Crystal & Space group & Case & Theory & Remark & Magnetic moment [μB per atom] \\
\hline
PtMn & P4/mmm & (110) surface, 10.1 Å film & PBEsol & not the ground state & 2.2 \\
FeCo$_3$(11$\bar{2}$0) slab & P$\bar{6}$m2, hexagonal & film thickness 4.9 Å & PBEsol & doubtful: the cells may differ in a second way, such as a distortion that only some of them made, so their differences needn't come from the stated change & 2.0 \\
MnBi & - & (10-10) film, about 11 Å thick, with As for the outermost Bi & WC & - & 1.8 \\
Fe$_2$Co$_2$PtNi(110) slab & P4/mmm, tetragonal & film thickness 8.2 Å & PBE & - & 1.7 \\
Fe$_3$NiB$_2$ & Fmm2, orthorhombic & - & SCAN & - & 1.2 \\
CoPt3Ni2 & P4/mmm & (110) surface, 5.7 Å film & PBEsol & doubtful & 0.7 \\
Ru2FeSi & Fm-3m & (110) surface, 4.2 Å film & r²SCAN & - & 1.2 \\
FeSi(10$\bar{1}$0) slab & P6$_3$/mmc, hexagonal & film thickness 4.8 Å & PBEsol & - & 0.3 \\